DFT results

PBEsol run on OH-terminated α-cristobalite SiO2(101) with 4.9 single Si-OH groups per nm², band of the Si-O stretch of OH bonded to Si (the lower in wavenumber of 2 such; 3 modes per cell) at the reacting site after the step Ge-O-H* + HfCl4 → Ge-O-HfCl3* + HCl (earlier: GeCl4 binds at O-H and loses Cl as HCl, then H2O replaces the grafted group's Cl with OH, releasing HCl (three times)), A_cell = 1.6 nm² (remark: such values missed their lab check in r2SCAN+rVV10; the product may have lower forms) finished: intensity-weighted average harmonic wavenumber = 897 1/cm